Calculated properties

* low-density a-InGaZnO₄ model with ρ = 5.24 g·cm⁻³, In atom (bonded to 5 O; 2.64 Å from the defect) at interstitial H (charge +1; as a hydroxyl; nearest metals Zn at 2.6 Å, In at 2.6 Å, In at 2.7 Å, Zn at 2.9 Å and Zn at 3.1 Å): r²SCAN (remark: not checked against measurements; a learned potential made the glass; without the cell's charged background, about 0.2 eV higher per unit of positive charge; with the core hole its sign may differ) initial-state contribution to the In 1s binding energy shift from the average over In atoms in the defect-free film -0.05 eV, initial-state In 1s core-level binding energy shift relative to the same atom in the defect-free structure 0.45 eV
* an isolated pair of neutral P and Br atoms, lowest electronic state found, relative to the separate atoms: scalar-relativistic PBE0 (remark: not checked against measurements) two-body interaction energy at 1.1 Å separation 66.04 eV, two-body interaction energy at 1.2 Å separation 42.63 eV, two-body interaction energy at 1.3 Å separation 26.51 eV, two-body interaction energy at 1.4 Å separation 15.65 eV, two-body interaction energy at 1.5 Å separation 8.457 eV, two-body interaction energy at 1.6 Å separation 3.779 eV
* trimethylsilylated α-cristobalite SiO₂(101) (2.4 OSiMe3/nm², 2.4 OH/nm²), surface Si atom (bonded to O and 2 C, and to C of the adsorbate; 1.4 Å below the adsorbate-free surface's top heavy atom) beside reacted hexafluorobutadiene (turned into C5H3F6 (with CH3 from the slab, on Si)), surface coverage 0.61 nm⁻²: HSE06 ΔSCF on r2SCAN+rVV10 geometries (remark: its lab check passed, but had no case like this; one of several forms of this termination; other products may be lower) E_B(Si 2p3/2) (adsorbate-free surface E_vac = 0, calibrated to one experimental line) 106.23 eV, Si 2p3/2 binding energy shift relative to the substrate peak -1.64 eV
* hydroxylated HfO₂ (monoclinic) (1̄11), 2.3 terminal + 2.3 bridging OH/nm^2, reaction O-H* + AlEt3 → O-AlEt2* + C2H6 (first ligand exchange), slab model with a 1.31 nm² lateral cell: ωB97M-V//r2SCAN+rVV10 (remark: not checked against measurements) binding energy before reaction (negative if bound) -2.17 eV, energy of the separated products relative to the separated reactants, at the best site found -3.65 eV
* Heusler InAg₂Li: RPBE (remark: not checked against measurements) spin-summed Fermi surface area 30.3 Å⁻², average carrier speed at the Fermi level 12.4 ×10⁵ m/s, density of states at the Fermi level 0.300 states/(eV atom)
* a-Ga₂O₃, Ga atom (bonded to 4 O; 3.79 Å from the defect) at an O vacancy holding one H (charge +1; as H on metal; the missing O was bonded to 3 Ga; nearest metals Ga at 1.8 Å, Ga at 1.9 Å, Ga at 2.4 Å, Ga at 3.3 Å and Ga at 3.6 Å): r²SCAN (remark: such values missed their lab check; a learned potential made the glass; the sign means little, as η is near 1) ⁷¹Ga quadrupole coupling constant (C_Q) 19.1 MHz, η_Q 0.99
* restructured amorphous Al₂O₃ bearing OH groups, of which 5.4 per nm² have been replaced with chlorine, periodic surface cell, 1.11 nm² in area: HSE06//r2SCAN+rVV10 (remark: a rebuilt layer, which a real surface needn't reach; one patch of a glass that a learned potential made) valence band edge of the top half of the slab, referenced to the vacuum level -8.68 eV, LUMO energy of the top half of the slab with respect to the vacuum level -3.34 eV
* H:Si(001)-2×1, reaction SiH3CH3(g) + H* → SiH2CH3* + H2(g) (exchange with a surface group; the two bonds swap partners) at a surface Si atom, simulation box cross-sectional area: 2.36 nm2: transition-state theory on HSE06-D3(BJ)//r2SCAN+rVV10 with a ωB97M-V cluster correction (remark: not checked against measurements) decadic logarithm of the rate of passage over the barrier (s⁻¹ per empty site) starting from gas at 1 Torr and 400 °C -15.9, decadic logarithm of the rate of passage over the barrier (s⁻¹ per empty site) starting from gas at 1 Torr and 600 °C -11.6, decadic logarithm of the rate of passage over the barrier (s⁻¹ per empty site) starting from gas at 1 Torr and 800 °C -8.9, decadic logarithm of the rate of passage over the barrier (s⁻¹ per empty site) starting from gas at 1 Torr and 1000 °C -7.0, common logarithm of the rate coefficient in s⁻¹ for reaction from the adsorbed state at T = 400 °C -7.5, common logarithm of the rate coefficient in s⁻¹ for reaction from the adsorbed state at T = 600 °C -2.9